Computed values

Q: What does HISS give for the (110) surface of PdNiSb (space group F-43m) (8.3 Å film)?
A: The density of states within about 0.2 eV of the Fermi level is 0.494 states/eV per atom.

Q: What does PBEsol give for a W substitutional on Ge (W_Ge) in kesterite Cu₂ZnGeS₄ (substituted fraction x = 1/4)?
A: The net spin moment of the cell is 1.926 μB and the largest spin moment on one atom is 0.946 μB.

Experimentally, undoped Na2MoO4 (Fd-3m) has an optical gap of 4.57 eV (absorption edge from [F(R)hv]^2 plot, UV-Vis diffuse reflectance).
Q: What does TASK give for a Cr<sub>Mo</sub> center in Na<sub>2</sub>MoO<sub>4</sub> (space group Fddd) (sublattice concentration 1/4)?
A: The calculated widest gap near the Fermi level is 3.564 eV and the calculated gap between filled and empty levels is 3.564 eV.

Task: estimate the HISS+SOC result for the (100) surface plane of ZrNiCuSi<sub>2</sub> (space group I-4m2) (film thickness 3.7 Å).
Answer: calculated band gap 0.00 eV